With r²SCAN, we obtain for Y$_2$Si$_5$ (space group No. 11) an average volume per atom of 20.0 Å³ per atom.

Calculations on Mo(N$_3$)$_3$ (space group No. 221) with r²SCAN yield an average volume per atom of 26.5 Å³ per atom.

Calculations on FeAlO$_3$ (space group No. 12) with r²SCAN+U yield a formation enthalpy of -2.50 eV per atom.

With r²SCAN+rVV10, we obtain for AgTe$_2$ (space group No. 205) an average volume per atom of 28.1 Å³ per atom.

Calculations on BiRh$_3$S$_6$ (space group No. 4) with r²SCAN+rVV10 yield an average volume per atom of 18.6 Å³ per atom.

Calculations on Y$_2$V$_2$Ge$_2$C (space group No. 139) with GGA-PBEsol yield an average volume per atom of 16.8 Å³ per atom.

With r²SCAN+rVV10, we obtain for Ga2TeSe (space group R3m) an average volume per atom of 27.4 Å³ per atom.

With r²SCAN+U, we obtain for CuO (space group No. 57) a net spin moment of 0.00 μB per atom.

Calculations on Y$_2$CoRu$_3$ (space group No. 166) with r²SCAN yield an incompressibility of 155 GPa.

Calculations on HfSnSe$_3$ (space group No. 62) with G0W0 with spin-orbit coupling yield a calculated E$_{gap}$ of 1.80 eV.

With r²SCAN, we obtain for Ti$_2$Co$_3$IrIn$_2$ (space group No. 129) an average volume per atom of 14.4 Å³ per atom.

With r²SCAN, we obtain for Cu$_{11}$O$_6$ (space group No. 14) a formation enthalpy of -0.46 eV per atom.

Calculations on Co2FeRuS5 (space group C2/m) with r²SCAN+rVV10 yield a maximum local moment m$_{max}$ of 3.42 Bohr magnetons, a magnetization of 0.04 T, a magnitude of the spin polarization at the Fermi level of 75 % and an E(lowest non-FM order) − E(FM) of -41 meV per magnetic atom.

With derived from G₀W₀@HSE06, we obtain for K4PbO4 (space group P-1) (start: HSE06) a G0W0 correction to the HSE06 band gap of 1.36 eV.

Calculations on MoCrB$_4$ (space group No. 156) with r²SCAN yield an incompressibility of 271 GPa.

With r²SCAN, we obtain for TiFe$_2$B$_4$ (space group No. 71) a calculated E$_{gap}$ of 0.00 eV.

With r²SCAN+rVV10, we obtain for Cu2GeSb2S6 (space group Cm) a calculated direct band gap of 0.65 eV and a calculated band gap with SOC of 0.49 eV.

With r²SCAN+rVV10, we obtain for RuInAs$_2$ (space group No. 156) a crystallographic density D$_x$ of 7.81 g/cc, a formation energy ΔE$_{cp}$ relative to the most competing phases of 379 meV per atom, a cohesive energy (E$_{coh}$) of 3.88 eV per atom and a density of states at the Fermi energy of 0.59 per eV per atom.

With r²SCAN+rVV10, we obtain for alpha-RhBi$_2$ a formation enthalpy of -0.23 eV per atom.

With r²SCAN, we obtain for Sc4CS3 (space group P2/c) a net spin moment of 0.00 μB per atom.

Calculations on NaFeMoO$_5$ (space group No. 156) with r²SCAN+U yield an average volume per atom of 13.7 Å³ per atom.

With r²SCAN+rVV10, we obtain for Mo3Bi (space group P4/nmm) a calculated E$_{gap}$ of 0.00 eV.

Calculations on BiVO$_4$ (space group No. 11) with r²SCAN yield a G of 44 GPa and an elastic modulus (E) of 106 GPa.

Calculations on YTiNb (space group No. 11) with r²SCAN yield a maximum local moment m$_{max}$ of 0.71 Bohr magnetons, a magnetization of 0.01 T and a magnitude of the spin polarization at the Fermi level of 4 %.